Calculated properties

- gaseous AlFBr, name: bromofluoroaluminium: binary-encounter-Bethe (BEB) theory on G0W0 levels//ωB97X-D3(BJ) (remark: not checked against measurements) total cross section for ionization by electron impact at 10 eV 0.0937 Å², total cross section for ionization by electron impact at 12 eV 0.464 Å², total cross section for ionization by electron impact at 15 eV 1.63 Å², total cross section for ionization by electron impact at 20 eV 3.63 Å², total cross section for ionization by electron impact at 30 eV 6.11 Å², total cross section for ionization by electron impact at 50 eV 7.88 Å²
- clean In0.5Ga0.5As(110), F atom (bonded to In of the surface) of reacted SF6 (split into F3S (with no bond to the surface), F (on In), F (on As) and F (on Ga)), adsorbate coverage of 0.69 per nm²: PBEsol ΔSCF on r2SCAN+rVV10 geometries (remark: its lab check passed, but had no case like this; the alloy is an ordered stand-in; other products may be lower) F 1s BE (vs. E_vac of the adsorbate-free surface, one-point calibration to experiment) 689.16 eV
- Hg-substituted InAs (F-43m, 3.12% Hg occupancy on the In site, 5.6×10²⁰ cm⁻³), periodically repeated neutral dopants, r2SCAN+rVV10 lattice constants of the pristine host, site symmetry -43m: r²SCAN (remark: not checked against measurements) interatomic distance from Hg averaged over its first nearest neighbors (1NN) 2.630 angstrom, off-site displacement of the mercury atom 0.00 angstrom, average distance from the original host atom to its nearest neighbors before substitution 2.634 angstrom
- Ta (space group Im-3m), substitutional Al (Ta site) at the mixed-character 1/2⟨111⟩ dislocation with 71° between line and Burgers vector, b = 1/2⟨111⟩, ξ ∥ ⟨111⟩, (110) glide plane, defect repeated periodically every 8.5 Å along the line: GGA-PBEsol shortest bond length of Al at the dislocation core 2.59 angstrom, Löwdin Q(Al), core site -0.54 e, distance of the lowest-energy site from the dislocation core centre 1.4 angstrom, excess Voronoi volume of its most stable site in the clean dislocation core -4.4 %
- Zn4SeS3 (space group P-43m), C on S's site, an ordered alloy, with the pure elements as reservoirs: HSE (remark: not checked against measurements) formation energy E_f of the defect with charge -1 for a Fermi level at the top of the valence band 7.41 eV, formation energy E_f of the defect with charge -2 for a Fermi level at the top of the valence band 9.24 eV
- exchange reaction HfI4(g) + SiCl4(g) → HfClI3(g) + SiCl3I(g): CCSD(T)//ωB97X-D3(BJ) (remark: not checked against measurements) molar reaction enthalpy ΔrH at T = 298 K 8.4 kJ/mol
- reactant complex of the gas-phase oxidative addition Ir(hfac)(CO) + CH3CH2I → Ir(C2H5)(hfac)I(CO), singlet; hfac: hexafluoroacetylacetonate: ωB97M-V//ωB97X-D3(BJ) (remark: not checked against measurements) H(298 K) − ΣH(free reactants, 298 K) -163.7 kJ/mol
- vacancy-compensated Sr-doped Pca2₁ Hf0.5Zr0.5O2, Sr on 3.12% of cation sites and vacancies on 1.56% of O sites, (111) thin film, in-plane biaxial strain -2%, one Zr16Hf15SrO63 quasirandom supercell, homogeneous ferroelectric switching along the polar/spacer layer-exchange path: r2SCAN+rVV10 average anion displacement during polarization switching, measured against the cations 0.548 angstrom, effective charge of an anion over its travel -1.97 e
- tetragonal GeO2, substitutional Co on the Ge site, charge -2, spin 3/2, about D2h symmetry, nucleus: Ge with 6 O at 1.81 to 1.96 Å, 3.4 Å from the atom with the most spin, mean of 4 alike: HSE (remark: the isotropic part lacks core polarization) isotropic ⁷³Ge hyperfine constant -0.92 MHz, b(⁷³Ge) (hyperfine tensor with A∥ = a + 2b) -0.07 MHz
- OH-terminated β-Ga2O3(010) with 5.8 terminal and 5.8 bridging hydroxyls per nm², surface O atom (bonded to H and Ga, and to Ga of the adsorbate; 0.3 Å below the adsorbate-free surface's top heavy atom) beside the adsorbed product of the step O-GaEt2* + O3 → O-GaEt(CH2CH2-OOOH)* (earlier: GaEt3 binds at O-H and loses Et as C2H6), adsorbate coverage of 0.73 per nm²: r2SCAN on r2SCAN+rVV10 geometries (remark: the product may have lower forms) O Bader charge (ground state) -1.29 e, q_Bader(O) with the core hole (hole charge included) -0.82 e
- isolated Au atom on substrate-free 1H-MoSe2 single layer with two side-by-side through-thickness Se divacancies: rev-vdW-DF2 on r2SCAN+rVV10 geometries (remark: the same calculation in r2SCAN+rVV10 missed its lab check) penetration transition-state energy vs. free atom -2.17 eV, energy of the penetration transition state referenced to the adatom on the pristine sheet -1.23 eV
- amorphous Ga-Zn mixed oxide with a molar Ga-to-Zn ratio of 1:5, O atom (bonded to 2 Ga and 1 Zn at 1.81 to 1.95 Å), pristine structure from quench run 6: HSE06 on r2SCAN geometries (remark: such values missed their lab check; a learned potential made the glass) C_Q (e²qQ/h) of ¹⁷O 5.43 MHz
- reaction O2* → 2 O* on Rh(211) precovered with 1.7 MeCp per nm², in-plane cell area 1.78 nm²: harmonic transition-state theory on optB88-vdW//rev-vdW-DF2 (remark: the same calculation in rev-vdW-DF2 missed its lab check on clean surfaces' barriers; the layer rearranges into a lower form than its reference; it may split as it lands; the layer has a lower arrangement that the search missed; counts from the reactant's rearranged layer; the top may be too high, as its layer is in a higher form than the reactant's) lg(k_fwd/s⁻¹) at 200 °C 11.5, lg(k_fwd/s⁻¹) at 300 °C 11.8, lg(k_fwd/s⁻¹) at 400 °C 12.0
- cassiterite (SnO2), substitutional Y on the Sn site, N↑ − N↓ equivalent to 2 μB at q = +1 and 1 μB at q = 0: HISS generalised configuration coordinate offset ΔQ between the +1 and 0 charge states 3.66 amu^½ Å, largest single-atom relaxation between charge states +1 and 0 0.20 angstrom
- tetragonal Hf0.5Zr0.5O2:Se (P42/nmc), 1.56% anion-site substitution, zero pressure, one Hf16Zr16O63Se SQS: HSE06 on r2SCAN+rVV10 geometries (remark: not checked against measurements; the tetragonal cell is distorted, and is tetragonal only on average) shift of the highest occupied level from its position in the polar Pca2_1 phase, using anion alignment -0.06 eV, conduction-band offset relative to the polar Pca21 phase (anion-aligned) 0.23 eV
- reaction Co(iPr-dad)2* → Co(iPr-dad)* + iPr-dad* on Si-terminated CoSi2(111) precovered with 6.1 H per nm², 1.49 nm² cell, iPr-dad: 1,4-diisopropyl-1,4-diazabutadiene: optB88-vdW//rev-vdW-DF2 (remark: the same calculation in rev-vdW-DF2 missed its lab check on clean surfaces' barriers; a structure isn't fully relaxed) activation energy from the adsorbed reactant 1.11 eV, transition-state destabilisation relative to the clean surface, both energies referenced to the gas (positive = less stable) 0.62 eV